Calculated properties

[DFT (r2SCAN)] Pt2Ge2TeS [P21, #4], at 20 GPa: lowest zone-center optical phonon frequency (negative if imaginary) = 100.2 cm-1
[SevenNet-l3i5 (machine-learned potential)] SnGeSi [P3m1], +2% biaxial strain in the (0001) plane: total energy per atom referenced to zero strain = 6.328 meV/atom, mean biaxial stress (tension positive) = 1.880 GPa
[DFT-PBEsol] TaTi3C2N2 [I4/mmm, #139] (remark: without LO-TO splitting): highest-frequency Γ mode without LO–TO splitting = 681 cm-1
[DFT (r2SCAN)] Ca4AsTe2Cl [I4/mmm, #139]: ΔEf = -1.90 eV atom⁻¹